compound, system, theory, remark, work function [eV]
AsCd2Cl, sheet, DFT-PBE, doubtful, 4.7
ReSeTe, sheet, DFT-PBEsol, doubtful: the cell's symmetry or starting geometry may have kept it from a lower structure, 3.5
NbS4W, sheet, DFT-PBE, -, 5.9
HfMoNbS6, sheet, DFT-r2SCAN, -, 5.6
BiGeInTe4, sheet, DFT-r2SCAN, doubtful, 5.1
ReSTe, "sheet, at the lattice parameters of WSTe", DFT-r2SCAN, doubtful, 3.8
Si, sheet, DFT-PBEsol, -, 4.6
LaNbSe6, sheet, DFT-r2SCAN, doubtful, 5.8
V2MoReS8, "sheet, +4.5% uniaxial strain in its plane, at right angles to a shortest lattice vector, other dimensions held", DFT-r2SCAN, -, 5.9
S3SeSnTa, "sheet, both in-plane lattice constants changed by +2%", DFT (LDA), doubtful, 5.6
S3Se3Te2V4, sheet, PBE+D3(BJ), doubtful, 5.2
Se4SnTi, sheet, DFT-PBEsol, -, 5.8
Se4SnZr, sheet, DFT-r2SCAN, -, 6.1
CuO2Sn, "sheet, uniaxial strain of +1.6% parallel to the shortest primitive vector, no Poisson relaxation", DFT-PBEsol, doubtful, 5.2
In2Se4Sn, sheet, DFT-HSE06, doubtful: this k-mesh is coarse for a metal, 5.3
MoS6TaZr, sheet, DFT-PBE, -, 5.5
Se2Ta, sheet, DFT-PBEsol, -, 5.4
Br2CoS2V, sheet, revPBE, doubtful, 5.3
NbSSe, "sheet, both in-plane lattice constants changed by +1.5%", DFT-PBE, doubtful, 5.9
InCr2FeO4I4, sheet, DFT-PBE, not the ground state; doubtful, 5.1
Te2W, "sheet, both in-plane lattice constants changed by -0.8%", DFT-PBEsol, -, 4.4
BiClHf, "sheet, both in-plane lattice constants changed by +3%", PW91, doubtful, 3.8
LuNbS6, sheet, WC, -, 5.9
InNb2S4ScSe4, sheet, DFT-PBEsol, doubtful, 5.6